DFT results

| compound | space group | system | theory | remark | result |
|---|---|---|---|---|---|
| Ni2CuIn | P4/mmm | - | PET-OMat-S (machine-learned potential) | - | lowest optical phonon at the zone centre (negative if imaginary) 113.8 cm⁻¹ |
| monoclinic Ba4SbICl4 | Cm | - | DFT-r2SCAN | - | highest zone-centre vibration of the computed cell 187.4 cm⁻¹ |
| SrRu2As2 | I4/mmm | - | DFT-PBEsol | - | volume 19.1 Å³/atom |
| La2Al3Ge | Pmm2 | - | OFR2 | doubtful | density of states within about 0.2 eV of the Fermi level 0.366 states/eV per atom |
| CsRbIn2Cl6 | Cm | - | DSH | - | theoretical smallest direct gap 6.122 eV |
| LiGaSe2 | I-42d | - | MACE-MPA-0+D3(BJ) (machine-learned potential) | - | elastic constant C44 29.83 GPa; highest zone-centre vibration of the computed cell 379.6 cm⁻¹; Poisson's ratio (Hill average) 0.300; longitudinal speed of sound in a polycrystal 3.952 km/s; transverse speed of sound in a polycrystal 2.112 km/s; elastic Debye temperature 247.6 K |
| WHfTiO6 | P1 | - | DFT-HSE06 | doubtful | hole mass (harmonic mean over directions) 3.366 m_e |
| TbY2AuZn2 | P-3m1 | - | MACE-MPA-0 (machine-learned potential) | - | shear modulus (Hill average) 30.50 GPa; Young's modulus (Hill average) 79.03 GPa; elastic constant C11 109.7 GPa; elastic constant C12 43.65 GPa; elastic constant C13 40.58 GPa; elastic constant C33 111.1 GPa |
| KGe2H3O5 | P1 | - | DFT-PBEsol | without LO-TO splitting | highest zone-center phonon 3558 cm-1 |
| orthorhombic TaAlSn | Imma | - | DFT-PBEsol | - | transverse speed of sound in a polycrystal 2.453 km/s; elastic Debye temperature 289.7 K |
| tetragonal Ti2Pd2Cu2InAl | P-4m2 | - | DFT-HSE06 | - | theoretical band gap 0.00 eV |
| monoclinic AgGaSeTe | Cc | at 1.5 GPa | HLE17 | - | theoretical band gap 1.03 eV |